Simulation summary

Q: What does DD-r2SCAN give for C$_\text{O}$ in ordered Hf$_{0.5}$Zr$_{0.5}$O$_{2}$ (Pc, no. 7) (on the O sublattice with 2 Hf and 2 Zr neighbours, average bond length 2.19 Å, total magnetization 0 μB for q = +2 and 1 μB for q = +1, in a metastable structure at q = +1) (remark: it has rearranged away from the named sites; one charge is never the lowest (negative U); such values missed their lab check)?
A: The photon energy of vertical emission on electron capture at charge +2, if radiative is 0.52 eV and the E$_{abs}$ for electron photoemission to the conduction band from q = +1 (vertical) is 2.71 eV.